Computed values

1. amorphous HfO2 film surface with an areal OH density of 6.7/nm², reaction [C5H7O2]* + Ru(tmm)(CO)3 → [C5H7O2]Ru(tmm)(CO)2* + CO (Ru(tmm)(CO)3 = tricarbonyl(trimethylenemethane)ruthenium) at a full inhibitor layer of acetylacetone (enol) (bound by Hacac + OH* → C5H7O2* + H2O; 3.3 per nm²), less one molecule per cell,, simulation cell cross-section 1.19 nm²: r2SCAN+rVV10 (remark: an unconfirmed saddle; one patch of a glass that a learned potential made) interatomic distance between the reacting ruthenium and oxygen atoms at the transition state 2.65 Å, interatomic distance between the reacting ruthenium and carbon atoms at the transition state 2.71 Å
2. amorphous TiO2 film surface with an areal OH density of 4.1/nm², reaction Ru(tmm)(CO)3 → Ru(tmm)(CO)2* + CO (Ru(tmm)(CO)3 = tricarbonyl(trimethylenemethane)ruthenium) at a full inhibitor layer of (dimethylamino)trimethylsilane (bound by SiMe3(NMe2) + H* → SiC3H9* + C2H7N; 3.4 per nm²), less one molecule per cell,, simulation cell cross-section 1.46 nm²: r2SCAN+rVV10 (remark: one patch of a glass that a learned potential made) interatomic distance between the reacting ruthenium and oxygen atoms at the transition state 2.75 Å, interatomic distance between the reacting ruthenium and carbon atoms at the transition state 2.60 Å
3. Cu2O(100) with a bridging OH density of 5.6 nm⁻², as a model of the native oxide on Cu, reaction [C5H7O2]* + Ru(tmm)(CO)3 → [C5H7O2]Ru(tmm)(CO)2* + CO (Ru(tmm)(CO)3 = tricarbonyl(trimethylenemethane)ruthenium) at a full inhibitor layer of acetylacetone (enol) (bound by Hacac + OH* → C5H7O2* + H2O; 2.8 per nm²), less one molecule per cell,, simulation cell cross-section 1.43 nm²: r2SCAN+rVV10 (remark: an unconfirmed saddle) interatomic distance between the reacting ruthenium and oxygen atoms at the transition state 2.70 Å, interatomic distance between the reacting ruthenium and carbon atoms at the transition state 2.78 Å
4. pristine Ru(0001), reaction [C6H15O3Si]* + Ru(EtCp)2 → EtCp* + [C6H15O3Si]Ru(EtCp)* (Ru(EtCp)2 = bis(ethylcyclopentadienyl)ruthenium) at a full inhibitor layer of trimethoxy(propyl)silane (bound by Si(nPr)(OMe)3 → SiC6H15O3* + ½ H2; 1.9 per nm²), simulation cell cross-section 1.57 nm²: r2SCAN+rVV10 interatomic distance between the reacting ruthenium and oxygen atoms at the transition state 2.22 Å, shortest of 6 reacting Ru–C distances in the TS geometry 2.24 Å, reacting ruthenium–carbon distance at the transition state, longest of 6 4.73 Å
5. methylated a-SiO2 (SiOCH model) with 2.8 Si-CH3 and 1.4 OH per nm², reaction Ru(tmm)(CO)3 → Ru(tmm)(CO)2* + CO (Ru(tmm)(CO)3 = tricarbonyl(trimethylenemethane)ruthenium) at a full inhibitor layer of HCOOH (bound by HCOOH + OH* → CHO2* + H2O; 1.4 per nm²), simulation cell cross-section 1.45 nm²: r2SCAN+rVV10 (remark: an unconfirmed saddle; one patch of a glass that a learned potential made; the slab may have a lower form) interatomic distance between the reacting ruthenium and oxygen atoms at the transition state 2.70 Å, interatomic distance between the reacting ruthenium and carbon atoms at the transition state 2.75 Å